{"compound": "triclinic tantalum niobium tungsten oxide TaNb2WO8", "space_group": "No. 2", "method": "rSCAN", "remark": "doubtful: it includes the strain energy of another functional's geometry", "enthalpy of mixing ΔH_mix from the C2/m end members Nb3WO8 and Ta3WO8 [meV per atom]": -0.999}